Calculated properties

| Formula | Space group | System | Theory | Remark | Result |
|---|---|---|---|---|---|
| Zr2Ta2CN3 | Imm2 | - | PBEsol | - | density of states within about 0.2 eV of the Fermi energy 0.463 states/eV per atom |
| Ti5TaSb2 | P-4m2 | +2% uniaxial deformation along [001], cell otherwise fixed | AM05 | doubtful: the average over energy may be far from the value at the Fermi level itself, and can even change the other way | density of states within about 0.2 eV of the Fermi energy 1.588 states/eV per atom |
| CaPdCuGa2 | I-4m2 | - | PBEsol | - | density of states within about 0.2 eV of the Fermi energy 0.480 states/eV per atom |
| MnFe3PtNi | Pmm2 | at 5 GPa | PBEsol | doubtful | density of states within about 0.2 eV of the Fermi energy 0.953 states/eV per atom; spin polarization P close to the Fermi level -11.92 %; max. atomic spin moment m_s 2.572 Bohr magnetons |
| Fe5Ge | P-3m1 | (11-20) plane strained biaxially by +0.5% | PBEsol | - | density of states within about 0.2 eV of the Fermi energy 0.831 states/eV per atom; spin polarization P close to the Fermi level -21.11 %; max. atomic spin moment m_s 2.374 Bohr magnetons; energy relative to the unstrained structure 0.694 meV atom⁻¹; average in-plane normal stress (+ tensile, − compressive) 1.847 GPa |
| TiNbMo5 | Fmm2 | +1% uniaxial deformation along [010], cell otherwise fixed | r²SCAN | - | density of states within about 0.2 eV of the Fermi energy 0.802 states/eV per atom; energy relative to the unstrained structure 1.466 meV atom⁻¹; σ_uniaxial (tensile > 0) 3.389 GPa |
| Fe4RhPd3 | P4/mmm | - | r²SCAN | - | density of states within about 0.2 eV of the Fermi energy 0.708 states/eV per atom; spin polarization P close to the Fermi level -65.87 %; max. atomic spin moment m_s 3.361 Bohr magnetons |
| V5Mo | P-3m1 | - | MS0 | - | density of states within about 0.2 eV of the Fermi energy 1.354 states/eV per atom |